Calculated properties

According to HSE06, the phosphorus–nitrogen complex (P_Si–N_O) in hafnium orthosilicate (space group I4_1/amd) (charge +1, spin 1/2, about Cs symmetry, nucleus: Hf with 7 O at 2.07 to 2.29 Å and 1 N at 2.24 Å, 2.24 Å from the atom with the most spin) has a net spin on the atom (in its Voronoi cell) of -0.005 electrons, a net p spin on the atom (in its PAW sphere) of -0.001 electrons and a net d spin on the atom (in its PAW sphere) of -0.006 electrons.

At the HSE06 level, the tantalum–silicon complex (Ta_Hf–Si_Hf) in baddeleyite-type hafnia (charge 0, spin 1/2, about C1 symmetry, nucleus: Hf with 7 O at 2.04 to 2.24 Å, 3.46 Å from the atom with the most spin) shows a net spin on the atom (in its Voronoi cell) of 0.010 electrons, a net p spin on the atom (in its PAW sphere) of 0.001 electrons and a net d spin on the atom (in its PAW sphere) of 0.010 electrons.

At the DD-PBE0 on HSE06 geometries level, the sulfur–oxygen complex (S_C–O_C) in 4H-silicon carbide (4H polytype, charge +1, spin 1/2, on the hexagonal site of C and the hexagonal site of C, about C1 symmetry, nucleus: Si with 1 O at 1.81 Å and 3 C at 1.84 to 1.87 Å, with the most spin) (remark: probably depends on the cell's size; sensitive to the k-mesh) shows a net spin on the atom (in its Voronoi cell) of 0.103 electrons.

At the PBEsol on HSE06 geometries level, Cl on O's site next to interstitial F in monoclinic ZrO2 (space group P21/c) (charge -1, spin 1/2, on the O site with 3 Zr at a mean 2.09 Å, about C1 symmetry, nucleus: Zr with 7 O at 2.06 to 2.28 Å, 3.16 Å from the atom with the most spin) shows a net spin on the atom (in its Voronoi cell) of 0.133 electrons.

According to HSE06, the oxygen–hafnium complex (O_i–Hf_Si) in α-quartz silicon dioxide (space group P3_221) (charge +2, spin 1, about C1 symmetry, nucleus: Si with 4 O at 1.56 to 1.90 Å, 2.73 Å from the atom with the most spin) has a net spin on the atom (in its Voronoi cell) of 0.023 electrons, a net s spin on the atom (in its PAW sphere) of 0.003 electrons, a net p spin on the atom (in its PAW sphere) of 0.009 electrons and a net d spin on the atom (in its PAW sphere) of 0.007 electrons.

At the PBEsol on HSE06 geometries level, the sulfur–gallium complex (S_As–Ga_As) in cubic gallium(III) arsenide (charge 0, spin 1/2, about C1 symmetry, nucleus: Ga with 1 Ga at 2.43 Å and 3 As at 2.46 to 2.51 Å, 2.43 Å from the atom with the most spin) (remark: sensitive to the k-mesh) shows a net spin on the atom (in its Voronoi cell) of 0.055 electrons.

At the HSE06 level, niobium replacing silicon in zincblende Si0.5Ge0.5 (space group F-43m) (an ordered alloy, charge 0, spin 1/2, about D2d symmetry, nucleus: Si with 4 Ge at 2.40 Å, 3.95 Å from the atom with the most spin, mean of 4 alike) shows a net spin on the atom (in its Voronoi cell) of -0.002 electrons and a net p spin on the atom (in its PAW sphere) of -0.001 electrons.

According to r2SCAN on HSE06 geometries, the nitrogen–aluminum complex (N_O–Al_La) in A-lanthana (charge +2, spin 1/2, on the O site with 4 La at a mean 2.39 Å, about C1 symmetry, nucleus: La with 6 O at 2.31 to 2.70 Å and 1 N at 2.65 Å, 2.65 Å from the atom with the most spin) has a net spin on the atom (in its Voronoi cell) of 0.002 electrons.

According to HSE06, antisite boron on the nitrogen sublattice in c-boron nitride (charge +3, spin 1/2, about C1 symmetry, nucleus: B with 3 N at 1.48 to 1.60 Å and 1 B at 1.67 Å, 1.67 Å from the atom with the most spin) (remark: this charge is never the stable one) has a net spin on the atom (in its Voronoi cell) of 0.128 electrons, a net s spin on the atom (in its PAW sphere) of 0.011 electrons and a net p spin on the atom (in its PAW sphere) of 0.082 electrons.

According to PBEsol on HSE06 geometries, cadmium replacing tin in cassiterite (stannic oxide) (charge 0, spin 1, about D2h symmetry, nucleus: Sn with 6 O at 2.05 to 2.07 Å, 2.05 Å from the atom with the most spin, mean of 8 alike) has a net spin on the atom (in its Voronoi cell) of 0.000 electrons.

According to PBEsol on HSE06 geometries, the vacancy–lithium complex (V_N–Li_Al) in 2H-aluminum nitride (charge -2, spin 1/2, about Cs symmetry, nucleus: Al with 3 N at 1.92 to 1.96 Å, 2.99 Å from the atom with the most spin, mean of 2 alike) has a net spin on the atom (in its Voronoi cell) of 0.146 electrons.

At the HSE06 level, Pt on Si's site next to Te on Si's site in diamond cubic Si (space group Fd-3m) (charge +1, spin 1/2, about Cs symmetry, nucleus: Si with 1 Pt at 2.32 Å and 3 Si at 2.33 to 2.41 Å, 2.32 Å from the atom with the most spin, mean of 2 alike) shows a net spin on the atom (in its Voronoi cell) of 0.065 electrons, a net s spin on the atom (in its PAW sphere) of 0.003 electrons, a net p spin on the atom (in its PAW sphere) of 0.015 electrons and a net d spin on the atom (in its PAW sphere) of 0.004 electrons.

At the r2SCAN on HSE06 geometries level, the sulfur–sulfur complex (S_C–S_C) in carbon (space group Fd-3m) (charge -1, spin 1/2, about Cs symmetry, nucleus: C with 2 C at 1.48 Å and 2 S at 1.66 to 1.92 Å, 1.66 Å from the atom with the most spin, mean of 2 alike) shows a net spin on the atom (in its Voronoi cell) of 0.095 electrons.

At the r2SCAN on HSE06 geometries level, iron replacing yttrium in cubic yttria (space group Ia-3) (charge -2, spin 3/2, on the Y site with 6 O at a mean 2.28 Å, about C1 symmetry, nucleus: O with 4 Y at 2.22 to 2.29 Å, 3.72 Å from the atom with the most spin) shows a net spin on the atom (in its Voronoi cell) of -0.039 electrons.

According to PBEsol on HSE06 geometries, the vacancy–oxygen complex (V_In–O_P) in zincblende indium(III) phosphide (charge -1, spin 1/2, about Cs symmetry, nucleus: In with 4 P at 2.54 to 2.58 Å, 2.55 Å from the atom with the most spin, mean of 2 alike) has a net spin on the atom (in its Voronoi cell) of 0.008 electrons.

According to DD-PBE0 on HSE06 geometries, the hydrogen–vacancy complex (H_i–V_Ga) in zincblende gallium(III) phosphide (charge -1, spin 1/2, about Cs symmetry, nucleus: Ga with 4 P at 2.35 to 2.38 Å, 2.35 Å from the atom with the most spin) has a net spin on the atom (in its Voronoi cell) of 0.005 electrons.